DFT results

SevenNet-l3i5 (machine-learned potential) gives Pb2SnTiO6 (No. 87) a ΔHf of -1.83 eV atom⁻¹.